Calculated properties

## monoclinic HfO2, C_O–Nb_Hf, charge -2, spin 1/2, on the O site with 4 Hf at a mean 2.20 Å, about C1 symmetry, nucleus: Hf with 6 O at 2.06 to 2.27 Å and 1 C at 2.20 Å, 3.43 Å from the atom with the most spin
HSE results
net unpaired spin inside the atomic Voronoi polyhedron: 0.011 electrons
atomic d spin population ρd (PAW sphere): 0.011 electrons

## abstraction Ru(CH2CHCHCH2)(PhEt)(g) + O(g) → Ru(cyclo[C(CHCH3)CHCHCHCHCH])(CH2CHCHCH2)(g) + OH(g), PhEt: ethylbenzene
ωB97M-V//ωB97X-D3(BJ) results
remark: this method missed its lab check on transition metals' reaction enthalpies
ΔH_rxn at 298 K: -52.3 kJ/mol
reaction Gibbs free energy (T = 100 °C, p = 1 bar): -63.3 kJ/mol
reaction Gibbs free energy (T = 200 °C, p = 1 bar): -66.6 kJ/mol
reaction Gibbs free energy (T = 300 °C, p = 1 bar): -70.2 kJ/mol
reaction Gibbs free energy (T = 400 °C, p = 1 bar): -73.8 kJ/mol

## HfF4(s) [C2/c], etch reaction HfF4(s) + Hdmae(g) → HfF3(dmae)(g) + HF(g) (dmae = 2-dimethylaminoethoxide)
ωB97M-V//r²SCAN+rVV10 results
remark: only r2SCAN+rVV10 has a lab check's verdict
overall reaction energy per atom removed: 2.39 eV

## α-Al2O3 [R-3c], Zn on Al's site next to interstitial H, charge +1, spin 1/2, about C1 symmetry, nucleus: Al with 6 O at 1.83 to 2.11 Å, 1.98 Å from the atom with the most spin
r²SCAN on HSE06 geometries results
²⁷Al CQ: 5.74 MHz
net unpaired spin inside the atomic Voronoi polyhedron: -0.005 electrons